rhombohedral Hg₄MgS₅ (space group R3m) / DFT-r2SCAN / ΔEf: -0.51 eV/atom